Simulation summary

| formula | space group | case | theory | remark | E_surf [J m⁻²] |
|---|---|---|---|---|---|
| WRe3(201) | P42/mmc | - | r²SCAN | - | 3.4 |
| BiAl3Te3(100) | C2221 | - | r2SCAN+rVV10 | - | 0.6 |
| InSe (indium monoselenide) | R-3 | (11-20)-oriented surface | r2SCAN+rVV10 | may be polar | 0.4 |
| Li3MoN3(110) | Cc | - | r²SCAN | - | 0.7 |
| rock salt tin telluride(111) | Fm-3m | - | r2SCAN+rVV10 | - | 0.4 |
| MnFeF5(011) | P21/c | - | r2SCAN+U | - | 0.6 |
| Ti4Cr2InGe(001) | P-4m2 | - | r²SCAN | - | 1.9 |
| LiBa3RuNb4O15(100) | Pmc21 | - | r²SCAN | - | 1.0 |
| FePt2Cu(114) | I4/mmm | - | r²SCAN | - | 2.2 |
| NiGa(100) | P213 | spin polarisation off | r²SCAN | - | 1.5 |
| Zr2(CN2)N2(10-10) | P63/mmc | different surface termination | r²SCAN | may be polar | 2.0 |
| zircon-type scandium phosphate(100) | I41/amd | - | r²SCAN | - | 0.8 |
| AgMg2Ga2NOF12(110) | Cm | - | r²SCAN | - | 0.6 |
| Fe6CoRh5(010) | Immm | - | r²SCAN | - | 2.1 |
| VMn4B3 | I4/mcm | (101) surface | r²SCAN | - | 2.9 |
| Co5Ni(0001) | P-62m | - | r²SCAN | - | 2.3 |
| NaAsSe2(010) | Pc | - | r2SCAN+rVV10 | - | 0.2 |
| Ba2HgIrO6 | Fm-3m | (111) surface | r2SCAN+rVV10 | - | 0.9 |
| FeGe2 (iron digermanide) | I4/mcm | (110)-oriented surface | r²SCAN | - | 1.1 |
| AgScO2(10-11) | R-3m | - | r²SCAN | perhaps lowered by a distortion | 1.0 |
| ZnAl2Se4 | Fd-3m | (111) surface | r²SCAN | - | 0.4 |
| Ca4P2Te(100) | I-42d | - | r²SCAN | - | 0.7 |
| Zr2ZnN | Cmcm | (150) surface | r²SCAN | - | 1.6 |
| TlCd5O(OH)6F5(100) | Pm | - | r2SCAN+rVV10 | may be polar | 0.8 |